Calculated properties

At the rVV10 level, SrPb2O2I2 in C2/m (+2% biaxial strain in the (001) plane) shows a softest optical mode frequency at q = 0 (negative if unstable) of 36.59 cm-1.